Crystal & Symmetry & System & Method & Average volume per atom [Å³ per atom] \\
\hline
NbRu4Al3 & Cmmm & -1.6% biaxial strain in the (100) plane & PET-MAD-S 1.6 (machine-learned potential) & 14 \\
GaZr$_{5}$HfSb$_{2}$ & Amm2 & biaxial ε$_{∥}$ = -1%, (001) plane & PBEsol & 21 \\